crystal & case & functional & remark & relative energy of the transition state (zero: separated neutral dangling bond and H$_2$O gas molecule) [eV] \\
\hline
Ga dangling bond back-bonded to three N atoms near the interface of SiO$_2$ on the polar faces of Al$_{0.25}$Ga$_{0.75}$N & 0.6 Å into the Al0.25Ga0.75N from interface 1, the metal face, (0001), of Al0.25Ga0.75N against SiO2, total charge 0, reaction: Ga• + H2O → Ga-OH + H & HISS & one path at one site in one model; the released atom ends up bonded, not free; an end point may not be fully relaxed; may include a change elsewhere in the stack; more than one step, with one saddle converged; no saddle lies above both ends; not checked against measurements & 0.41 \\